Computed values

Q: What does HSE06@PBE give for LaOCl (No. 129) (pressure: 4.5 GPa)?
A: The theoretical band gap is 5.87 eV.